DFT results

Crystal  Symmetry  Method  Surface energy per unit area [J/m²]
ScPdGa(101) slab  Pnma  r2SCAN meta-GGA  1.3